Calculated properties

Ca8SnGeP2 (I4/mmm), at 2 GPa by r2SCAN meta-GGA => near-Fermi-level density of states (DOS, window half-width ≈ 0.4 eV) 0.351 states/eV per atom
Ga3Al3Ni2Ru4 (I4/mmm) by optB86b-vdW => near-Fermi-level density of states (DOS, window half-width ≈ 0.4 eV) 0.576 states/eV per atom